With r2SCAN+rVV10, we obtain for YBiS3 [P21/m] an elastic constant (C11) of 94.9 GPa, an elastic constant (C12) of 31.1 GPa, an elastic constant (C13) of 27.6 GPa, an elastic constant (C22) of 97.4 GPa, an elastic constant (C23) of 21.7 GPa and an elastic constant (C33) of 29.1 GPa.
Calculations on tetragonal Ca2Ni3RuP4 [P-4m2, tetragonal] with HSE06 hybrid DFT yield a sizes of the largest moments within atomic spheres (Ni) of 0.55 μB and a sizes of the largest moments within atomic spheres (Ru) of 0.25 μB.
With r2SCAN+rVV10, we obtain for K2NaGaAs2 [Ibam] a field gradient Vzz (As) of -14.4 ×10²¹ V/m², a field gradient's asymmetry (As) of 0.18, a quadrupole coupling size (As) of 108 MHz and a highest NQR line (As) of 54.5 MHz.
With r2SCAN meta-GGA, we obtain for rhombohedral Ni6PdPt12 [R-3, rhombohedral] a formation energy of -0.08 eV/atom.
With r2SCAN meta-GGA, we obtain for Ba4Eu4Zn3PtO15 [P63mc] a magnetisation of 0.71 T.
With HSE06 hybrid DFT, we obtain for monoclinic Ag2OsCl4F2 [C2/m, monoclinic] a calculated band gap of 2.48 eV.
Calculations on rhombohedral SrZnPBr [R-3m, rhombohedral] with r2SCAN+rVV10 yield a nearest neighbours (Zn–P) of 2.48 Å and a nearest neighbours (Sr–Br) of 2.98 Å.
With r2SCAN meta-GGA, we obtain for orthorhombic SrAg10Zn2 [Fmmm, orthorhombic] a formation energy of -0.10 eV/atom.
Calculations on Ba2GaSnS5 [Cmc21] with r2SCAN+rVV10 yield a band centre from the Fermi level (filled shells, Sn 5s) of -6.70 eV, an electrons per atom (filled shells, Sn 5p) of 1.8, an electrons per atom (filled shells, S 3p) of 4.9 and a band centre from the Fermi level (filled shells, S 3p) of -3.11 eV.
With r2SCAN meta-GGA, we obtain for orthorhombic V3Pd [Cmmm, orthorhombic] a mean Bader basin volume (V) of 12.7 Å³ and a mean Bader basin volume (Pd) of 17.1 Å³.
With r2SCAN+rVV10, we obtain for monoclinic SrSnBi [Cm, monoclinic] a width of hyperbolic range of 0.00 eV and a mean interband ε2 from 800 to 2500 nm of 39.
With r2SCAN+rVV10, we obtain for tetragonal In4SnTe3 [I4/mcm, tetragonal] a mean Bader charge (In) of 0.42 e, a mean Bader charge (Sn) of 0.63 e and a mean Bader charge (Te) of -0.78 e.